First-principles data

- monoclinic Ag5 Au4 Cu2 (space group P2/m, #10): DFT (r2SCAN) average interband ε₂ between 800 and 2500 nm 27